Calculated properties

MS-PBEl gives tetragonal Os₂MnCoSn₈ in P422 (superlattice, 1/1 stacking) (remark: doubtful: it includes the strain energy of another functional's geometry) a formation enthalpy of 0.0 eV/atom.
r2SCAN predicts that orthorhombic CuNiAlB₂ in Cmmm (superlattice, 2/2 stacking) has an average distance d_avg from Cu to the 6 nearest atoms of 2.388 Å.